Compound & Space group & System & Method & Remark & Result \\
\hline
LaSi2NbO8 & No. 119 & - & r2SCAN meta-GGA & - & elastic stiffness c33 449.6 GPa; elastic stiffness c44 54.23 GPa; ν_H 0.339; polycrystalline P-wave velocity 7.569 km s⁻¹; transverse elastic wave velocity in the polycrystal 3.732 km s⁻¹; elastic-constant Debye temperature T_D 546.9 K \\
Ta2VN3 & No. 174 & substitutional Nb impurity at the Ta site (6-fold site), 16.7% Nb doping, -2.25% biaxial strain in the (0001) plane & DFT-LDA & - & unit-cell edge length a 4.943 Å; c-axis length 2.831 Å; mean dopant-site bond length (CN = 6) 2.103 Å; volumetric strain based on volume per atom -0.064 % \\
beta′-AgZn & No. 221 & - & PBE+D3(BJ) & - & DOS within ~0.4 eV of E_F 0.236 states/eV per atom \\
ordered In0.75Al0.25Sb & No. 8 & - & DFT (PBE) & - & compression modulus 39 GPa \\
Lu2Si2O7 (110) & No. 12 & film thickness 5.3 Å & DFT (PBE) & - & EA 2.8 eV \\
PdIn & No. 166 & substitutional Cd impurity at the In site, 1 of 16 replaced & PET-MAD-S 1.6 (machine-learned potential) & - & ΔE_sub 0.3 eV \\
CsLiTeO4 & No. 82 & substitutional vanadium impurity at the Te site, 1 of 4 replaced & DFT (PBE) & - & calculated largest energy gap near the Fermi level 2.430 eV; calculated energy gap between occupied and unoccupied states 0.089 eV \\
RuCuAg (100) & No. 107 & film thickness 5.2 Å & DFT (PBEsol) & - & average nearest-neighbor distance 2.432 Å; vertical distance between the film's topmost and bottommost nuclei 3.808 Å; minimum interatomic distance 2.270 Å \\
ordered NiGe0.5Si0.5 (010) & No. 11 & film thickness 10.1 Å & DFT (PBEsol) & - & average nearest-neighbor distance 2.269 Å; vertical distance between the film's topmost and bottommost nuclei 8.562 Å; minimum interatomic distance 2.221 Å \\
GaInO3 (0001) & No. 148 & film thickness 14.1 Å & DFT-LDA & - & ionization energy 6.6 eV \\
B6P (0001) & No. 166 & film thickness 7.9 Å & r2SCAN meta-GGA & - & γ_surf 3.0 J m-2 \\
ordered V3Ge0.5Si0.5 & No. 200 & - & r2SCAN meta-GGA & doubtful & DOS within ~0.4 eV of E_F 1.062 states/eV per atom \\